First-principles data

Calculations on Y6Au2Al intermetallic (Immm) with r2SCAN meta-GGA yield a Bader volume averaged over Y sites of 22.1 Å3, a Bader volume averaged over Au sites of 35.0 Å3 and a Bader volume averaged over Al sites of 43.5 Å3.